First-principles data

Formula, Space group, Case, Method, Remark, Density of states within about 0.2 eV of the Fermi level [states/eV per atom]
orthorhombic YNiGe2, Cmcm, "(001) surface plane, 8.3 Å film", HSE06, -, 0.306
tetragonal Ba5AuAg4, P4/mmm, -, r2SCAN+rVV10, -, 0.845
hexagonal MgScAu2Si2, P-6m2, "(11-20) surface plane, 4.2 Å film", TM, -, 0.660
MgAg3, P63/mmc, "(0001) surface, 4.7 Å film", HSE06, -, 0.281
K2AlF6, -, "(10-10) film, about 10 Å thick (on the ordered crystal's own axes), with Cs for the outermost K", LDA, -, 1.414
SrMgAl4, P6/mmm, "(10-10) surface, 4.0 Å film", HLE17, doubtful, 0.417
MgYRh4Sb2, R-3m, "(11-20) surface, 11.1 Å film", LDA, -, 0.610
trigonal MgScCu2Ga2, P-3m1, "(11-20) surface plane, 6.4 Å film", r2SCAN+D3(BJ), -, 0.583